Simulation summary

Compound; System; Functional; Eb (positive means attraction) for Al(Ge) (q = 0) + Hf(Ge) (q = 0) → (Al(Ge)-Hf(Ge)) (q = 0) [eV]; Eb (positive means attraction) for Al(Ge) (q = -1) + Hf(Ge) (q = 0) → (Al(Ge)-Hf(Ge)) (q = -1) [eV]
hexagonal GeO2; Hf-Al pair (Hf(Ge)–Al(Ge)); PBE0; 0.13; -0.12